Calculated properties

Q: What does r²SCAN give for TlBiTe$_{2}$ (thallium bismuth telluride) (space group R$\bar{3}$m, no. 166)?
A: The net magnetic moment μ is 0.00 μB per atom.

Task: estimate the GGA-PBE result for ZrFeOF$_{5}$ (space group Cmcm, no. 63).
Answer: net magnetic moment μ 0.00 μB per atom

Q: What does r²SCAN give for TlMo3Se3 (space group P63/m)?
A: The net magnetic moment μ is 0.00 μB per atom.

Task: estimate the r²SCAN result for Pb$_{2}$La$_{2}$O$_{7}$ (lead lanthanum oxide) (space group Imma, no. 74).
Answer: net magnetic moment μ 0.00 μB per atom

Q: What does r2SCANh give for Ra$_{2}$ZrTiO$_{6}$ (radium zirconium titanium oxide) (space group R3m, no. 160)?
A: The net magnetic moment μ is 0.00 μB per atom.

Q: What does r²SCAN give for SrNiO$_{3}$ (strontium nickel oxide) (space group I4/mcm, no. 140)?
A: The net magnetic moment μ is 0.00 μB per atom.

Task: estimate the r²SCAN result for Cs$_{2}$CrSe$_{2}$ (cesium chromium selenide) (space group Immm, no. 71).
Answer: net magnetic moment μ 0.00 μB per atom

Q: What does r2SCAN+rVV10 give for NaNi$_{3}$O$_{6}$ (sodium nickel oxide) (space group C2/m, no. 12) (remark: the magnetic order is undecided)?
A: The net magnetic moment μ is 0.00 μB per atom.

Q: What does r2SCAN+rVV10 give for Sr$_{3}$In$_{2}$As$_{4}$ (strontium indium arsenide) (space group Pnnm, no. 58)?
A: The net magnetic moment μ is 0.00 μB per atom.

Task: estimate the r²SCAN result for ZrTi$_{2}$BeN (zirconium titanium beryllium nitride) (space group Cmcm, no. 63).
Answer: net magnetic moment μ 0.00 μB per atom

Task: estimate the r²SCAN result for SrIr2B2 (space group Fddd).
Answer: net magnetic moment μ 0.00 μB per atom

Q: What does r²SCAN give for the Pd-Cu-Zn compound Pd$_{3}$CuZn$_{2}$ (space group P4/mmm, no. 123)?
A: The net magnetic moment μ is 0.00 μB per atom.

Task: estimate the r²SCAN result for Cs$_{4}$AgHgO$_{4}$ (cesium silver mercury oxide) (space group C2/m, no. 12).
Answer: net magnetic moment μ 0.00 μB per atom

Q: What does r2SCAN+U give for Li$_{2}$MnTiO$_{4}$ (lithium manganese titanium oxide) (space group C2, no. 5)?
A: The net magnetic moment μ is 0.00 μB per atom.

Q: What does r²SCAN give for Mn$_{4}$NaHTe$_{4}$ (space group I$\bar{4}$, no. 82)?
A: The net magnetic moment μ is 0.00 μB per atom.

Q: What does r2SCAN+rVV10 give for Ti$_{2}$N$_{2}$ICl (space group P2/c, no. 13)?
A: The net magnetic moment μ is 0.00 μB per atom.

Q: What does r2SCAN+rVV10 give for Cs6PI3 (space group R-3c)?
A: The net magnetic moment μ is 0.00 μB per atom.

Task: estimate the r2SCAN+rVV10 result for BiTeBrO2(TeO3) (space group Cm).
Answer: net magnetic moment μ 0.00 μB per atom

Q: What does r²SCAN give for the Ca-Pt-Zn compound Ca$_{2}$Pt$_{2}$Zn (space group Immm, no. 71)?
A: The net magnetic moment μ is 0.00 μB per atom.

Q: What does r²SCAN give for Li2NiZrO4 (space group I-4m2)?
A: The net magnetic moment μ is 0.00 μB per atom.

Q: What does r2SCAN+rVV10 give for YCl$_{2}$F (space group P6$_{3}$/mmc, no. 194)?
A: The net magnetic moment μ is 0.00 μB per atom.

Task: estimate the r²SCAN result for the Ta-Mn-Co-Al compound TaMnCo$_{4}$Al$_{2}$ (space group R$\bar{3}$m, no. 166).
Answer: net magnetic moment μ 0.75 μB per atom

Q: What does r²SCAN give for Rh$_{2}$ZnTe (rhodium zinc telluride) (space group Fm$\bar{3}$m, no. 225)?
A: The net magnetic moment μ is 0.00 μB per atom.

Task: estimate the GGA-PBE result for beta-AlLi.
Answer: net magnetic moment μ 0.00 μB per atom

Task: estimate the r²SCAN result for Be4TeO7 (space group F-43m).
Answer: net magnetic moment μ 0.00 μB per atom

Task: estimate the r²SCAN result for BaGe$_{3}$ (barium germanide) (space group P6$_{3}$/mmc, no. 194).
Answer: net magnetic moment μ 0.00 μB per atom

Task: estimate the r²SCAN result for CaAlOsO$_{5}$ (calcium aluminum osmium oxide) (space group C2/c, no. 15).
Answer: net magnetic moment μ 0.00 μB per atom

Q: What does r²SCAN give for AlCrVO7 (space group P-1)?
A: The net magnetic moment μ is 0.00 μB per atom.

Task: estimate the GGA-PBE result for Ni$_{2}$Cs$_{10}$O$_{4}$Te$_{3}$ (space group Pmmm, no. 47).
Answer: net magnetic moment μ 0.00 μB per atom

Task: estimate the HSE result for CaCO$_{3}$ (space group P3$_{2}$21, no. 154).
Answer: net magnetic moment μ 0.00 μB per atom

Q: What does r2SCAN+rVV10 give for Ag3BO3 (space group R32)?
A: The net magnetic moment μ is 0.00 μB per atom.

Task: estimate the GGA-PBE result for CsMo$_{3}$Se$_{3}$ (cesium molybdenum selenide) (space group P6$_{3}$/m, no. 176).
Answer: net magnetic moment μ 0.00 μB per atom